Calculations on PdIn2 [Fm-3m] with r²SCAN yield a total magnetic moment per atom of 0.00 Bohr magnetons per atom. With r²SCAN, we obtain for the (10-12) surface of BiCrTeO6 [P-31c] a surface energy γ of 0.94 J/m2. Calculations on LiSc4GeTe4 [No. 87] with r2SCAN+rVV10 yield a total magnetic moment per atom of 0.00 Bohr magnetons per atom. With HSE06, we obtain for telluronevskite (Bi3TeSe2) [No. 164] a cell volume per atom of 32.7 A^3/atom. Calculations on calcium metatantalate (CaTa2O6) [No. 60] with HSE06 yield a total magnetic moment per atom of 0.00 Bohr magnetons per atom. Calculations on MgZr2O5 [No. 63] with a fit to the RPA's screening (on r2SCAN's bands) yield a range-separation parameter μ of 1.36 Å⁻¹. With r²SCAN, we obtain for Sc3GeTe2(103) [No. 70] a surface energy γ of 0.57 J/m2. With r²SCAN, we obtain for PrRe4Si2 [No. 65] a ρ of 12.97 g/cm^3, an E_hull (compound itself excluded from the hull) of 10 meV per atom and an electronic DOS g(E_F) of 0.61 per eV per atom. Calculations on Ca3Ni4Sn4 [No. 71] with r²SCAN yield a total magnetic moment per atom of 0.00 Bohr magnetons per atom. With r²SCAN, we obtain for the (210) surface of Cd2Zn [Fm-3m] a surface energy γ of 0.66 J/m2. Calculations on SrLa2Se4 [No. 122] (temperature: 600, carriers: electrons, doping: 19) with r²SCAN yield an AMSET electron mobility along the second-best axis at 600 K of 3 cm² V⁻¹ s⁻¹, a POP share of the total electron scattering rate at 600 K (pure crystal) of 99 %, a Fröhlich scattering rate for electrons in the pristine material at 600 K of 343.1 per ps, an electron mobility at n = 10¹⁹ cm⁻³ and 600 K (AMSET) of 3 cm² V⁻¹ s⁻¹, an electrical conductivity at an electron concentration of 10¹⁹ cm⁻³ and 600 K (AMSET) of 5 S/cm and an AMSET power factor at 600 K and optimal electron doping along the most favourable axis of 8.5 μW/(cm K²). With HSE06, we obtain for Tl2MgSnTe4 [No. 121] a calculated band gap E_g of 0.95 eV. With r²SCAN, we obtain for GdNbRu2 [Fm-3m] a total magnetic moment per atom of 1.75 Bohr magnetons per atom. With r²SCAN, we obtain for Cu2CdGeTe2Se2 [No. 5] a highest principal lattice thermal conductivity (LTC) at room temperature from an r2SCAN phonon BTE calculation of 4.23 W m⁻¹ K⁻¹. Calculations on the (110) surface of rutile GeO2 [P42/mnm] with r²SCAN yield a surface energy γ of 1.20 J/m2. With r²SCAN, we obtain for Sc4NiAu3(110) [No. 123] (non-spin-polarized) a surface energy γ of 1.22 J/m2.